Simulation summary

Crystal; Space group; System; Theory; Remark; Result
an adlayer of acac on Mo(321); -; 1.67 nm² cell, acac: acetylacetonate; rev-vdW-DF2; a forced packing, past saturation; "Φ at 4.2 adsorbates per nm² 2.52 eV; average Bader charge per adsorbate at a coverage of 4.2 nm⁻² -1.00 e; Φ at 4.8 adsorbates per nm² 2.99 eV; average Bader charge per adsorbate at a coverage of 4.8 nm⁻² -0.93 e; Φ at 5.4 adsorbates per nm² 2.87 eV; average Bader charge per adsorbate at a coverage of 5.4 nm⁻² -0.97 e"
adlayer of Cp on Si-terminated tetragonal WSi2(112); -; cell cross-section 1.24 nm^2; rev-vdW-DF2; -; "Φ at 0.8 adsorbates per nm² 4.30 eV; average Bader charge per adsorbate at a coverage of 0.8 nm⁻² -1.59 e; Φ at 1.6 adsorbates per nm² 4.39 eV; average Bader charge per adsorbate at a coverage of 1.6 nm⁻² -1.11 e; Φ at 2.4 adsorbates per nm² 4.48 eV; average Bader charge per adsorbate at a coverage of 2.4 nm⁻² -0.95 e"
Cu (copper); Fm-3m; self-supporting film (orientation (100), thickness 0.72 nm), thickness: 4 atomic layers, adsorbate: Cl (ordered, top side only), coverage: 7.8 atoms/nm²; RPBE on rescaled r2SCAN geometries; this method missed its lab check on elements' work functions; mean work function φ (upper and lower surfaces) 4.80 eV
W (tungsten); Im-3m; self-supporting film (orientation (100), thickness 1.11 nm), 7-layer slab; DFT (r2SCAN); "this method missed its lab check on elements' work functions; the relaxation wasn't fully converged; magnetic here, unlike the bulk, perhaps spuriously"; WF 4.08 eV